Relaxed structures from a DFT study of interstitial B at the Σ9 (221)[1-10] symmetric tilt grain boundary in fluorite CoSi2

They can include metastable forms and reference structures, such as a clean host or a free molecule. Learned potentials proposed many of the starting structures, and made any amorphous part.

A periodic cell (1 B, 84 Co and 168 Si atoms), relaxed in r2SCAN with the first 42 atoms held:
253
Lattice="11.276 0 0 0 11.276 0 0 0 24.9794" pbc="T T T"
Si 0.94 6.16 0.242
Si 4.698 6.16 0.242
Si 8.457 6.16 0.242
Co 2.819 4.987 0.597
Co 6.578 4.987 0.597
Co 10.336 4.987 0.597
Si 0.94 3.656 0.816
Si 4.698 3.656 0.816
Si 8.457 3.656 0.816
Si 2.819 9.243 1.074
Si 6.578 9.243 1.074
Si 10.336 9.243 1.074
Co 0.94 8.095 1.354
Co 4.698 8.095 1.354
Co 8.457 8.095 1.354
Si 2.819 6.859 1.876
Si 6.578 6.859 1.876
Si 10.336 6.859 1.876
Si 0.94 1.265 1.994
Si 4.698 1.265 1.994
Si 8.457 1.265 1.994
Si 0.94 6.903 22.986
Si 4.698 6.903 22.986
Si 8.457 6.903 22.986
Si 2.819 1.221 23.104
Si 6.578 1.221 23.104
Si 10.336 1.221 23.104
Co 0.94 2.457 23.626
Co 4.698 2.457 23.626
Co 8.457 2.457 23.626
Si 2.819 3.605 23.905
Si 6.578 3.605 23.905
Si 10.336 3.605 23.905
Si 0.94 9.294 24.164
Si 4.698 9.294 24.164
Si 8.457 9.294 24.164
Co 2.819 10.625 24.382
Co 6.578 10.625 24.382
Co 10.336 10.625 24.382
Si 0.94 0.522 24.738
Si 4.698 0.522 24.738
Si 8.457 0.522 24.738
Co 2.82 0.006 2.098
Co 6.578 0.007 2.091
Co 10.337 0.006 2.1
Si 2.816 4.387 2.749
Si 6.578 4.383 2.746
Si 10.339 4.385 2.748
Si 0.94 9.986 2.71
Si 4.7 9.986 2.71
Si 8.458 9.986 2.711
Co 0.94 3.135 3.11
Co 4.695 3.139 3.103
Co 8.462 3.138 3.107
Si 2.819 1.874 3.578
Si 6.579 1.88 3.555
Si 10.338 1.873 3.58
Si 0.94 7.503 3.614
Si 4.701 7.506 3.614
Si 8.457 7.506 3.614
Co 2.822 6.272 4.074
Co 6.579 6.267 4.067
Co 10.335 6.271 4.071
Si 2.82 10.671 4.401
Si 6.581 10.673 4.395
Si 10.339 10.673 4.405
Si 0.94 5.008 4.492
Si 4.699 5.003 4.498
Si 8.46 5.003 4.5
Co 0.94 9.426 4.88
Co 4.702 9.429 4.881
Co 8.461 9.429 4.883
Si 4.698 2.532 5.345
Si 8.463 2.53 5.349
Si 0.942 2.53 5.356
Si 2.821 8.166 5.365
Si 6.584 8.159 5.364
Si 10.338 8.162 5.37
Co 6.58 1.272 5.732
Co 2.825 1.258 5.772
Co 10.339 1.259 5.778
Si 0.943 0.012 6.22
Si 4.701 0.011 6.223
Si 8.464 0.011 6.227
Si 6.582 5.621 6.25
Si 2.828 5.643 6.267
Si 10.332 5.641 6.266
Co 0.945 4.391 6.714
Co 4.703 4.371 6.727
Co 8.458 4.372 6.731
Si 2.815 3.121 7.135
Si 6.583 3.12 7.138
Si 10.349 3.126 7.138
Si 0.932 8.774 7.079
Si 4.718 8.781 7.079
Si 8.459 8.79 7.091
Co 2.832 7.539 7.586
Co 6.587 7.489 7.568
Co 10.331 7.532 7.589
Si 6.577 0.679 7.884
Si 2.821 0.66 7.993
Si 10.35 0.652 8.002
Si 0.939 6.28 8.028
Si 4.711 6.261 8.027
Si 8.466 6.262 8.052
Co 0.954 10.649 8.431
Co 4.739 10.669 8.464
Co 8.419 10.685 8.464
Si 6.593 9.346 8.797
Si 2.831 9.442 8.8
Si 0.953 3.816 8.913
Si 4.697 3.782 8.919
Si 8.461 3.779 8.926
Si 10.327 9.428 8.858
Co 2.795 2.518 9.402
Co 6.569 2.461 9.421
Co 10.385 2.551 9.401
Si 4.618 1.313 9.747
Si 8.556 1.334 9.722
Si 2.833 6.928 9.717
Si 0.942 1.262 9.78
Si 6.58 6.939 9.753
Si 10.341 6.94 9.755
Co 6.591 0.023 10.15
Co 0.983 5.722 10.332
Co 4.684 5.7 10.33
Co 8.445 5.666 10.329
Si 2.823 4.394 10.495
Si 6.566 4.395 10.5
Si 10.362 4.446 10.502
Si 0.942 10.037 10.581
Si 4.601 9.983 10.591
Si 8.544 9.989 10.635
B 2.812 8.835 10.881
Co 10.414 8.793 11.145
Co 6.533 8.886 11.091
Si 1.071 7.708 11.419
Si 4.639 7.694 11.404
Si 8.448 7.673 11.41
Si 2.824 1.915 11.691
Si 10.371 1.944 11.681
Si 6.546 2.06 11.746
Co 8.395 0.647 11.826
Co 0.965 0.532 11.922
Co 4.737 0.545 11.851
Si 2.839 10.598 12.217
Si 10.27 10.749 12.273
Si 6.625 10.697 12.442
Si 2.843 5.061 12.726
Si 6.571 5.112 12.743
Si 10.364 5.112 12.748
Co 0.996 6.311 13.07
Co 4.681 6.33 13.075
Co 8.46 6.288 13.084
Si 6.593 7.625 13.298
Si 10.348 7.595 13.304
Si 4.711 1.969 13.548
Si 8.466 2.019 13.534
Si 2.832 7.491 13.535
Si 0.953 1.974 13.575
Co 2.839 3.134 13.826
Co 10.352 3.153 13.825
Co 6.577 3.172 13.862
Si 0.957 4.395 14.341
Si 4.703 4.409 14.351
Si 8.47 4.402 14.354
Si 2.828 9.996 14.466
Si 10.364 10.003 14.491
Co 8.454 11.246 14.532
Si 6.589 9.972 14.598
Co 4.752 11.254 14.639
Co 0.94 11.271 14.702
Si 2.846 1.248 15.209
Si 6.598 1.29 15.217
Si 10.332 1.276 15.206
Si 8.476 6.867 15.24
Si 0.952 6.867 15.26
Si 4.711 6.863 15.272
Co 6.592 8.09 15.627
Co 10.354 8.118 15.593
Co 2.828 8.129 15.678
Si 2.83 3.747 16.091
Si 6.59 3.765 16.112
Si 10.35 3.755 16.092
Si 0.953 9.389 16.091
Si 4.696 9.38 16.096
Si 8.486 9.375 16.07
Co 0.953 4.982 16.55
Co 4.701 4.981 16.562
Co 8.475 4.987 16.559
Si 0.947 0.608 16.936
Si 4.715 0.602 16.919
Si 8.468 0.595 16.891
Si 2.826 6.243 17.017
Si 6.589 6.237 17.009
Si 10.349 6.251 16.994
Co 2.834 1.85 17.38
Co 6.599 1.85 17.382
Co 10.331 1.853 17.378
Si 10.351 8.735 17.847
Si 0.946 3.106 17.876
Si 4.712 3.106 17.884
Si 8.466 3.116 17.888
Si 2.826 8.746 17.898
Si 6.586 8.73 17.861
Co 8.466 10.002 18.246
Co 0.942 10.007 18.278
Co 4.714 10.007 18.273
Si 2.827 11.258 18.721
Si 6.591 11.26 18.719
Si 10.339 11.262 18.717
Si 0.948 5.624 18.752
Si 4.704 5.626 18.759
Si 8.467 5.628 18.756
Co 2.825 6.878 19.233
Co 6.585 6.878 19.224
Co 10.345 6.883 19.215
Si 2.825 2.508 19.593
Si 6.586 2.506 19.596
Si 10.34 2.506 19.593
Si 0.944 8.147 19.636
Si 4.707 8.148 19.634
Si 8.464 8.151 19.625
Co 0.943 3.762 20.095
Co 4.706 3.763 20.1
Co 8.463 3.769 20.101
Si 0.942 10.637 20.491
Si 4.703 10.636 20.489
Si 8.461 10.633 20.473
Si 2.822 5.01 20.575
Si 6.582 5.014 20.576
Si 10.341 5.016 20.57
Co 2.822 0.625 20.91
Co 6.582 0.622 20.91
Co 10.337 0.623 20.909
Si 0.941 1.854 21.368
Si 4.702 1.853 21.369
Si 8.459 1.855 21.368
Si 2.821 7.503 21.413
Si 6.58 7.504 21.407
Si 10.339 7.504 21.403
Co 0.942 8.771 21.874
Co 4.699 8.771 21.873
Co 8.46 8.77 21.868
Si 2.82 10.018 22.236
Si 6.58 10.016 22.234
Si 10.336 10.016 22.235
Si 0.941 4.342 22.262
Si 4.7 4.343 22.264
Si 8.459 4.344 22.265
Co 2.819 5.638 22.879
Co 6.578 5.64 22.879
Co 10.338 5.64 22.876

A periodic cell (84 Co and 168 Si atoms), relaxed in r2SCAN with the first 42 atoms held:
252
Lattice="11.276 0 0 0 11.276 0 0 0 24.9794" pbc="T T T"
Si 0.94 6.16 0.242
Si 4.698 6.16 0.242
Si 8.457 6.16 0.242
Co 2.819 4.987 0.597
Co 6.578 4.987 0.597
Co 10.336 4.987 0.597
Si 0.94 3.656 0.816
Si 4.698 3.656 0.816
Si 8.457 3.656 0.816
Si 2.819 9.243 1.074
Si 6.578 9.243 1.074
Si 10.336 9.243 1.074
Co 0.94 8.095 1.354
Co 4.698 8.095 1.354
Co 8.457 8.095 1.354
Si 2.819 6.859 1.876
Si 6.578 6.859 1.876
Si 10.336 6.859 1.876
Si 0.94 1.265 1.994
Si 4.698 1.265 1.994
Si 8.457 1.265 1.994
Si 0.94 6.903 22.986
Si 4.698 6.903 22.986
Si 8.457 6.903 22.986
Si 2.819 1.221 23.104
Si 6.578 1.221 23.104
Si 10.336 1.221 23.104
Co 0.94 2.457 23.626
Co 4.698 2.457 23.626
Co 8.457 2.457 23.626
Si 2.819 3.605 23.905
Si 6.578 3.605 23.905
Si 10.336 3.605 23.905
Si 0.94 9.294 24.164
Si 4.698 9.294 24.164
Si 8.457 9.294 24.164
Co 2.819 10.625 24.382
Co 6.578 10.625 24.382
Co 10.336 10.625 24.382
Si 0.94 0.522 24.738
Si 4.698 0.522 24.738
Si 8.457 0.522 24.738
Co 2.82 0.009 2.085
Co 6.579 0.006 2.091
Co 10.338 0.006 2.1
Si 6.581 4.383 2.747
Si 10.339 4.386 2.75
Si 0.942 9.987 2.712
Si 4.699 9.987 2.711
Si 8.459 9.986 2.713
Si 2.818 4.39 2.752
Co 0.941 3.136 3.112
Co 4.697 3.139 3.104
Co 8.463 3.137 3.109
Si 2.82 1.872 3.577
Si 6.58 1.878 3.557
Si 10.34 1.871 3.582
Si 0.941 7.505 3.614
Si 4.703 7.507 3.615
Si 8.458 7.506 3.615
Co 2.823 6.276 4.08
Co 6.58 6.267 4.068
Co 10.338 6.272 4.074
Si 2.822 10.672 4.393
Si 6.582 10.671 4.396
Si 10.343 10.67 4.406
Si 0.943 5.009 4.494
Si 4.7 5.004 4.5
Si 8.463 5.002 4.501
Co 0.947 9.425 4.881
Co 4.703 9.428 4.881
Co 8.463 9.427 4.885
Si 4.699 2.531 5.345
Si 0.947 2.53 5.359
Si 8.466 2.526 5.352
Si 2.825 8.162 5.384
Si 6.585 8.158 5.369
Si 10.344 8.162 5.378
Co 6.579 1.267 5.736
Co 2.829 1.254 5.767
Co 10.345 1.254 5.78
Si 0.949 0.005 6.234
Si 4.702 0.005 6.234
Si 8.467 0.008 6.23
Si 6.584 5.621 6.252
Si 10.339 5.643 6.271
Si 2.833 5.654 6.275
Co 0.952 4.394 6.715
Co 4.705 4.37 6.729
Co 8.462 4.374 6.733
Si 2.818 3.117 7.132
Si 6.586 3.117 7.136
Si 10.355 3.124 7.133
Si 0.938 8.774 7.076
Si 4.724 8.782 7.077
Si 8.466 8.788 7.097
Co 2.84 7.545 7.618
Co 6.594 7.486 7.573
Co 10.338 7.531 7.599
Si 6.583 0.668 7.887
Si 10.359 0.644 8.004
Si 2.826 0.659 7.983
Si 0.948 6.278 8.042
Si 4.716 6.256 8.038
Si 8.474 6.259 8.06
Co 0.964 10.64 8.442
Co 4.743 10.662 8.477
Co 8.426 10.684 8.47
Si 6.6 9.342 8.806
Si 2.837 9.45 8.808
Si 0.961 3.812 8.911
Si 4.705 3.774 8.917
Si 8.468 3.772 8.923
Si 10.337 9.428 8.876
Co 2.799 2.52 9.4
Co 6.577 2.45 9.415
Co 10.393 2.546 9.392
Si 4.623 1.314 9.746
Si 8.559 1.331 9.719
Si 0.946 1.259 9.777
Si 2.847 6.945 9.75
Si 6.596 6.937 9.762
Si 10.35 6.938 9.769
Co 6.565 0 10.157
Co 0.981 5.705 10.35
Co 4.712 5.676 10.341
Co 8.455 5.652 10.345
Si 2.836 4.399 10.494
Si 6.581 4.378 10.497
Si 10.37 4.433 10.497
Si 4.541 9.936 10.623
Si 0.983 10.013 10.606
Si 8.559 9.997 10.638
Co 6.577 8.893 11.099
Co 10.397 8.783 11.168
Si 1.11 7.729 11.395
Si 4.676 7.686 11.386
Si 8.454 7.665 11.416
Si 2.835 1.932 11.702
Si 10.369 1.951 11.676
Si 6.561 2.062 11.746
Co 8.406 0.651 11.822
Co 0.973 0.558 11.92
Co 4.758 0.567 11.851
Si 2.848 10.647 12.221
Si 10.301 10.758 12.255
Si 6.63 10.706 12.445
Si 2.835 5.073 12.733
Si 6.561 5.114 12.739
Si 10.357 5.112 12.743
Co 0.98 6.318 13.054
Co 4.68 6.336 13.071
Co 8.452 6.279 13.084
Si 6.592 7.631 13.295
Si 10.341 7.593 13.309
Si 4.702 1.977 13.549
Si 8.462 2.017 13.537
Si 2.824 7.549 13.478
Si 0.956 1.985 13.574
Co 2.836 3.147 13.836
Co 10.35 3.155 13.822
Co 6.569 3.173 13.858
Si 0.953 4.406 14.337
Si 4.697 4.417 14.352
Si 8.464 4.397 14.356
Si 2.822 9.978 14.453
Si 10.351 9.996 14.48
Co 8.441 11.243 14.536
Si 6.579 9.968 14.598
Co 4.737 11.246 14.616
Co 0.936 11.261 14.669
Si 2.838 1.256 15.204
Si 6.588 1.29 15.214
Si 10.328 1.274 15.199
Si 0.95 6.875 15.242
Si 8.47 6.867 15.238
Si 4.7 6.87 15.263
Co 6.586 8.09 15.629
Co 10.346 8.121 15.595
Co 2.821 8.128 15.668
Si 2.825 3.751 16.095
Si 6.583 3.768 16.11
Si 10.346 3.757 16.089
Si 0.945 9.391 16.084
Si 4.687 9.379 16.093
Si 8.478 9.376 16.072
Co 0.946 4.99 16.545
Co 4.698 4.988 16.562
Co 8.47 4.987 16.559
Si 0.944 0.605 16.921
Si 4.707 0.6 16.91
Si 8.462 0.596 16.889
Si 2.821 6.247 17.012
Si 6.585 6.239 17.009
Si 10.345 6.254 16.992
Co 2.828 1.848 17.377
Co 6.589 1.85 17.378
Co 10.33 1.851 17.37
Si 10.346 8.736 17.847
Si 0.942 3.11 17.871
Si 4.705 3.108 17.881
Si 8.461 3.113 17.884
Si 2.82 8.746 17.887
Si 6.582 8.731 17.861
Co 8.461 10.005 18.247
Co 0.937 10.009 18.272
Co 4.708 10.008 18.269
Si 0.944 5.626 18.749
Si 2.822 11.257 18.718
Si 6.585 11.261 18.717
Si 10.335 11.263 18.715
Si 4.7 5.628 18.759
Si 8.464 5.629 18.754
Co 2.821 6.88 19.23
Co 6.582 6.879 19.224
Co 10.341 6.884 19.214
Si 2.822 2.507 19.59
Si 6.582 2.506 19.593
Si 10.338 2.505 19.588
Si 0.94 8.149 19.632
Si 4.702 8.149 19.631
Si 8.46 8.153 19.624
Co 0.94 3.763 20.091
Co 4.702 3.764 20.098
Co 8.46 3.767 20.098
Si 0.94 10.638 20.488
Si 4.7 10.636 20.486
Si 8.459 10.634 20.474
Si 2.819 5.011 20.573
Si 6.58 5.014 20.575
Si 10.338 5.016 20.568
Co 2.82 0.625 20.909
Co 6.58 0.623 20.909
Co 10.335 0.624 20.908
Si 0.939 1.855 21.367
Si 4.699 1.854 21.368
Si 8.457 1.856 21.367
Si 2.82 7.504 21.411
Si 6.579 7.505 21.407
Si 10.338 7.504 21.403
Co 0.94 8.772 21.872
Co 4.698 8.771 21.872
Co 8.458 8.771 21.868
Si 2.818 10.018 22.235
Si 6.578 10.017 22.234
Si 10.335 10.017 22.234
Si 0.94 4.341 22.26
Si 4.699 4.343 22.263
Si 8.459 4.344 22.264
Co 2.819 5.638 22.879
Co 6.578 5.639 22.879
Co 10.338 5.639 22.874

A slab (1 B, 84 Co and 168 Si atoms), relaxed in r2SCAN with the first 42 atoms held:
253
Lattice="11.276 0 0 0 11.276 0 0 0 37.57" pbc="T T F"
Si 0.838 6.887 16.794
Si 4.597 6.887 16.794
Si 8.356 6.887 16.794
Si 2.748 1.218 16.913
Si 6.507 1.218 16.913
Si 10.266 1.218 16.913
Co 0.875 2.453 17.428
Co 4.633 2.453 17.428
Co 8.392 2.453 17.428
Si 2.754 3.601 17.701
Si 6.513 3.601 17.701
Si 10.271 3.601 17.701
Si 0.875 9.292 17.97
Si 4.634 9.292 17.97
Si 8.392 9.292 17.97
Co 2.731 10.625 18.199
Co 6.49 10.625 18.199
Co 10.249 10.625 18.199
Si 0.838 0.519 18.541
Si 4.596 0.519 18.541
Si 8.355 0.519 18.541
Si 1.045 6.157 19.025
Si 4.804 6.157 19.025
Si 8.562 6.157 19.025
Co 2.91 4.987 19.367
Co 6.669 4.987 19.367
Co 10.427 4.987 19.367
Si 1.008 3.654 19.596
Si 4.766 3.654 19.596
Si 8.525 3.654 19.596
Si 2.888 9.239 19.865
Si 6.646 9.239 19.865
Si 10.405 9.239 19.865
Co 1.008 8.091 20.138
Co 4.767 8.091 20.138
Co 8.525 8.091 20.138
Si 2.893 6.856 20.653
Si 6.652 6.856 20.653
Si 10.41 6.856 20.653
Si 1.044 1.249 20.772
Si 4.803 1.249 20.772
Si 8.562 1.249 20.772
B 2.745 6.564 5.924
Si 2.747 4.702 6.289
Si 6.468 5.072 6.506
Si 10.299 5.071 6.507
Co 0.973 6.319 6.753
Co 4.519 6.321 6.752
Co 8.383 6.327 6.824
Si 6.458 7.469 7.295
Si 10.31 7.466 7.295
Si 0.836 1.891 7.38
Si 4.656 1.892 7.378
Si 8.384 1.921 7.363
Si 2.747 7.822 7.35
Co 2.745 3.05 7.65
Co 6.499 3.156 7.674
Co 10.267 3.156 7.676
Si 0.89 4.409 8.08
Si 4.599 4.41 8.08
Si 8.383 4.424 8.093
Si 2.745 10.075 8.123
Si 6.507 10.034 8.153
Si 10.259 10.034 8.154
Co 0.852 11.242 8.546
Co 4.636 11.243 8.546
Co 8.382 11.247 8.523
Si 2.745 1.228 9.004
Si 6.51 1.254 8.994
Si 10.255 1.253 8.995
Si 0.885 6.898 8.988
Si 4.608 6.898 8.987
Si 8.384 6.902 9.009
Co 2.745 8.141 9.535
Co 6.498 8.133 9.469
Co 10.269 8.133 9.467
Si 2.744 3.734 9.855
Si 6.499 3.774 9.873
Si 10.266 3.773 9.875
Si 0.866 9.397 9.906
Si 4.622 9.398 9.905
Si 8.383 9.386 9.881
Co 0.885 5.016 10.298
Co 4.602 5.016 10.298
Co 8.382 5.022 10.324
Si 8.38 0.617 10.74
Si 0.857 0.619 10.751
Si 4.626 0.619 10.751
Si 2.742 6.26 10.821
Si 6.488 6.252 10.787
Si 10.273 6.251 10.786
Co 2.741 1.869 11.202
Co 6.503 1.889 11.197
Co 10.255 1.888 11.198
Si 0.866 3.136 11.648
Si 4.615 3.136 11.649
Si 8.378 3.139 11.655
Si 2.74 8.771 11.716
Si 6.496 8.76 11.683
Si 10.259 8.76 11.682
Co 0.853 10.026 12.111
Co 4.627 10.026 12.111
Co 8.378 10.019 12.094
Si 6.503 0.003 12.515
Si 10.252 0.003 12.515
Si 0.867 5.632 12.533
Si 4.611 5.632 12.533
Si 8.376 5.637 12.545
Si 2.739 11.272 12.527
Co 2.738 6.884 13.039
Co 6.491 6.878 13.014
Co 10.261 6.878 13.014
Si 2.737 2.514 13.407
Si 6.496 2.518 13.409
Si 10.254 2.518 13.409
Si 8.374 8.147 13.431
Si 0.856 8.151 13.442
Si 4.616 8.151 13.442
Co 0.857 3.771 13.882
Co 4.614 3.77 13.883
Co 8.373 3.773 13.886
Si 0.858 10.638 14.316
Si 4.618 10.638 14.316
Si 8.376 10.634 14.308
Si 2.734 5.016 14.368
Si 6.491 5.015 14.363
Si 10.252 5.015 14.363
Co 2.738 0.628 14.723
Co 6.499 0.627 14.717
Co 10.253 0.626 14.717
Si 0.857 1.86 15.167
Si 4.617 1.86 15.167
Si 8.375 1.861 15.166
Si 2.726 7.502 15.22
Si 6.485 7.5 15.207
Si 10.244 7.5 15.206
Co 0.849 8.763 15.687
Co 4.612 8.763 15.688
Co 8.368 8.759 15.68
Si 2.733 10.015 16.048
Si 6.493 10.015 16.047
Si 10.247 10.015 16.048
Si 0.854 4.339 16.058
Si 4.612 4.339 16.058
Si 8.371 4.34 16.059
Co 2.721 5.629 16.675
Co 6.481 5.629 16.666
Co 10.239 5.629 16.666
Co 2.921 11.266 20.9
Co 6.681 11.267 20.899
Co 10.438 11.266 20.9
Si 2.909 4.378 21.517
Si 6.668 4.378 21.517
Si 10.427 4.378 21.517
Si 1.031 9.977 21.507
Si 4.79 9.977 21.507
Si 8.549 9.977 21.507
Co 1.033 3.125 21.88
Co 4.791 3.125 21.88
Co 8.55 3.124 21.88
Si 2.918 1.865 22.352
Si 6.676 1.865 22.352
Si 10.435 1.865 22.352
Si 1.027 7.499 22.4
Si 4.786 7.499 22.4
Si 8.544 7.499 22.399
Co 2.907 6.265 22.849
Co 6.666 6.265 22.849
Co 10.425 6.265 22.849
Si 2.914 10.655 23.202
Si 6.673 10.655 23.202
Si 10.431 10.655 23.202
Si 1.03 4.999 23.25
Si 4.788 4.999 23.25
Si 8.547 4.999 23.25
Co 1.035 9.41 23.681
Co 4.794 9.41 23.681
Co 8.553 9.41 23.681
Si 1.038 2.517 24.127
Si 4.796 2.517 24.127
Si 8.555 2.517 24.127
Si 2.914 8.158 24.156
Si 6.673 8.157 24.156
Si 10.432 8.157 24.156
Co 2.917 1.249 24.541
Co 6.676 1.249 24.541
Co 10.434 1.249 24.541
Si 1.038 0.003 25.013
Si 4.797 0.003 25.013
Si 8.555 0.003 25.013
Si 2.917 5.639 25.049
Si 6.676 5.639 25.049
Si 10.434 5.639 25.049
Co 1.039 4.391 25.461
Co 4.797 4.391 25.461
Co 8.556 4.391 25.461
Si 2.919 3.132 25.869
Si 6.677 3.132 25.869
Si 10.436 3.132 25.869
Si 1.039 8.775 25.915
Si 4.798 8.775 25.915
Si 8.556 8.775 25.915
Co 2.92 7.518 26.369
Co 6.678 7.518 26.369
Co 10.437 7.518 26.368
Si 2.921 0.626 26.764
Si 6.68 0.626 26.764
Si 10.439 0.626 26.764
Si 1.041 6.258 26.826
Si 4.8 6.258 26.826
Si 8.558 6.258 26.826
Co 1.043 10.669 27.237
Co 4.802 10.669 27.237
Co 8.561 10.669 27.237
Si 1.044 3.76 27.669
Si 4.803 3.76 27.669
Si 8.561 3.76 27.669
Si 2.923 9.415 27.673
Si 6.682 9.415 27.672
Si 10.441 9.415 27.672
Co 2.925 2.51 28.08
Co 6.683 2.509 28.079
Co 10.442 2.509 28.079
Si 1.046 1.27 28.56
Si 4.804 1.27 28.56
Si 8.563 1.27 28.56
Si 2.923 6.888 28.573
Si 6.681 6.888 28.573
Si 10.44 6.888 28.573
Co 1.043 5.61 29.04
Co 4.802 5.61 29.04
Co 8.561 5.61 29.04
Si 2.923 4.407 29.41
Si 6.682 4.407 29.41
Si 10.441 4.407 29.41
Si 1.044 10.063 29.469
Si 4.803 10.063 29.469
Si 8.562 10.063 29.469
Co 2.924 8.787 29.866
Co 6.682 8.787 29.865
Co 10.441 8.787 29.865
Si 1.045 7.569 30.193
Si 4.804 7.569 30.193
Si 8.562 7.569 30.193
Si 2.925 1.876 30.251
Si 6.684 1.876 30.251
Si 10.442 1.876 30.251
Co 1.045 0.689 30.763
Co 4.804 0.689 30.764
Co 8.562 0.689 30.763
Si 2.925 10.661 31.076
Si 6.684 10.662 31.076
Si 10.442 10.662 31.076
